ScInO$_{3}$ (R32) / MACE-MPA-0 (machine-learned potential) / elastic stiffness c44 68.10 GPa / Poisson's ratio (Voigt–Reuss–Hill average) 0.313 / v$_{L}$ (polycrystal) 6.789 km/s / polycrystalline shear wave velocity 3.544 km/s / Debye temperature Θ$_{D}$ from the average sound velocity 506.7 K
In$_{2}$Al$_{4}$PAs$_{5}$ (P3m1) / DFT-PBEsol / density of electronic states g(E) within roughly 0.4 eV on either side of the Fermi level 0.302 states/eV per atom
Al8P7As (Cm) / DFT-PBE / lowest q = 0 optical phonon frequency ν$_{opt}$ (minus sign if imaginary) 94.25 cm^-1 / ⟨ε$_{∞}$⟩ 8.304 / directionally averaged long-wavelength refractive index 2.882
SnPt$_{3}$S$_{2}$Se$_{6}$, freestanding sheet, -1.6% uniaxial strain along a shortest lattice vector / DFT-PBE / computed band-gap energy 0.82 eV
InGa2AlO6 (R3), +1% biaxial strain in the (0001) plane / mBJ / electron effective mass 0.32 m0
YAlN$_{2}$ (P4/mmm) / DFT-PBE / electron effective mass 0.09 m0
In$_{3}$AsSb$_{2}$ (I$\bar{4}$m2), -0.75% biaxial strain in the (100) plane / DFT-PBEsol / c-axis length 18.93 Å / ρ$_{calc}$ 5.705 g/cc / ⟨d$_{NN}$⟩ 2.733 Å / shortest bond length from As to its first coordination sphere 2.671 Å / maximum first-shell As–neighbour separation r$_{max}$ 2.680 Å / out-of-plane strain ε$_{⊥}$ for the (100) orientation 0.585 %
LaLuO$_{3}$ (Pnma), -1.5% uniaxial strain along [010] / DFT-PBE / computed band-gap energy 4.48 eV; vs experiment: unstrained LaLuO3 (perovskite, Pnma): optical gap = 5.6 eV
ordered GaP$_{0.5}$Sb$_{0.5}$ (R$\bar{3}$m) / DFT-PBEsol / ρ$_{calc}$ 6.163 g/cc / ⟨d$_{NN}$⟩ 2.623 Å / a-axis length 3.674 Å / c-axis length 20.20 Å / mean distance d$_{avg}$ of the 6 nearest atoms from the Ga site 2.719 Å
CaC2-type BaO$_{2}$ / GLLB-SC (remark: doubtful) / hole effective mass (harmonic mean over directions) 3.325 m0
In2Ga6Se5S3 (P3m1), at 1 GPa / PBE+D3(BJ) / volume 23.8 A^3/atom
Ti3MoCo2 (Fmm2), +1% uniaxial strain along [100] / DFT-PBE / volume 14.4 A^3/atom
TiSi$_{2}$O$_{6}$ (C2) / DFT-PBEsol / ρ$_{calc}$ 2.502 g/cc / ⟨d$_{NN}$⟩ 1.647 Å / a-axis length 9.405 Å / unit-cell edge length b 4.964 Å / c-axis length 5.688 Å / ∠(a, c) of the conventional cell 91.39 degrees
GeSiO4 (Fmmm), at 8 GPa / DFT-PBE / electron effective mass 0.57 m0
Hf$_{5}$SiN$_{8}$ (R$\bar{3}$m), at 10 GPa / DFT-PBEsol / computed min. direct gap 1.080 eV
KNaMg$_{2}$As$_{2}$ (P4mm) / DFT-PBEsol / electron effective mass 0.13 m0
galena (PbS) (Fm-3m), +2.4% uniaxial strain along [001] / revPBE / energy relative to the unstrained structure 5.260 meV per atom / axial stress under uniaxial loading (tensile positive) 2.349 GPa
MgCd$_{2}$HgS$_{4}$ (Amm2) / PET-MAD-S 1.6 (machine-learned potential) / bulk modulus B$_{0}$ 58 GPa
ilmenite-type MnGeO$_{3}$ (R$\bar{3}$), +2.4% biaxial strain in the (0001) plane, other dimensions held / DFT-PBE / computed band-gap energy 0.88 eV
ordered NbS$_{1.5}$Se$_{0.5}$ (P3m1), +1% biaxial strain in the (0001) plane / GFN1-xTB (tight binding) / computed band-gap energy 0.00 eV
rutile TiO$_{2}$, at 3 GPa / DFT-PBE / volume change -1.419 %
B$_{3}$AlN$_{2}$P$_{2}$ (P3m1) / DFT-PBEsol / computed band-gap energy 0.80 eV
Pb$_{2}$Si$_{3}$C$_{3}$Sn$_{2}$ (R3m), at 16 GPa / PET-OMat-S (machine-learned potential) / volume 16.0 A^3/atom
alpha-Fe / DFT-PBEsol / Debye temperature Θ$_{D}$ from the average sound velocity 526.2 K; vs experiment: Debye temperature = 467 K (α, bcc)